Calculated properties

r2SCAN+rVV10 run on α-cristobalite SiO2(101) with a single-silanol surface concentration of 4.9 × 10¹⁴ cm⁻², reaction O-AlH2(NEtMe2)* + H2O → O-AlH(OH)(NEtMe2)* + H2 (co-reactant's ligand exchange; following O-H* + AlH3(NEtMe2) → O-AlH2(NEtMe2)* + H2; the grafted Al is bonded to one O of the surface), 1.63 nm² supercell finished: newly formed Al–O bond distance in the final state = 1.75 Å, newly formed H–O bond distance in the final state = 1.00 Å
r2SCAN+rVV10 run on hydroxylated hexagonal La2O3(0001) with a surface OH concentration of 10.0 × 10¹⁴ cm⁻², reaction O-AlMe2* + H2O → O-AlMe(OH)* + CH4 (co-reactant's ligand exchange; following O-H* + AlMe3 → O-AlMe2* + CH4; the grafted Al is bonded to one O and one OH of the surface), 1.20 nm² surface cell finished: new Al-O bond length in the product = 1.81 Å, new H-O bond length in the product = 0.96 Å
r2SCAN+rVV10 run on (0001) surface of α-Al2O3, hydroxylated with 15.3 bridging OH per nm², reaction O-Al(iBu)2* + H2O → O-Al(iBu)(OH)* + isobutane (co-reactant's ligand exchange; following O-H* + Al(iBu)3 → O-Al(iBu)2* + isobutane; the grafted Al is bonded to one O and one OH of the surface), 1.37 nm² supercell finished: newly formed Al–O bond distance in the final state = 1.78 Å